{"formula": "perovskite BaZrO3 with 1 Zr vacancy and 2 O vacancies in 8 formula units", "case": "lowest arrangement found, stress-free, space group Pm, pseudocubic axes a ≤ b ≤ c", "xc": "DFT-LDA", "remark": "not checked against measurements; the cell is polar, so this may be a frozen ferroelectric's response; includes local shifts around the defects", "P_ionic from formal oxidation states [μC/cm²]": 11.0}
{"formula": "Ruddlesden-Popper Sr4Ti3O10 with 2 Ca for Sr in 2 formula units", "case": "lowest arrangement found, stress-free, space group Pc, the ideal Ruddlesden-Popper cell's axes a ≤ b", "xc": "DFT-LDA", "remark": "not checked against measurements; the Ruddlesden-Popper cell can't hold tilts that may lower it; the cell is polar, so this may be a frozen ferroelectric's response; includes local shifts around the defects", "P_ionic from formal oxidation states [μC/cm²]": 7.7}
{"formula": "rutile-type TiO2 incorporating 3 B on the Ti sublattice and 1 B in the interstices per 16 formula units", "case": "energetically most favorable arrangement found, stress-free (P1), referred to the ideal rutile cell with a ≤ b", "xc": "r2SCAN+rVV10", "remark": "not checked against measurements; the rutile cell can't hold a distortion that may lower it; the cell is polar, so this may be a frozen ferroelectric's response; undoped rutile TiO2 comes out much too soft; includes local shifts around the defects", "P_ionic from formal oxidation states [μC/cm²]": 38.9}
{"formula": "rutile TiO2 with 4 interstitial H and 1 Ti vacancy in 16 formula units", "case": "energetically most favorable arrangement found, stress-free (P1), referred to the ideal rutile cell with a ≤ b", "xc": "r2SCAN+rVV10", "remark": "not checked against measurements; the rutile cell can't hold a distortion that may lower it; the cell is polar, so this may be a frozen ferroelectric's response; undoped rutile TiO2 comes out much too soft; includes local shifts around the defects", "P_ionic from formal oxidation states [μC/cm²]": 6.9}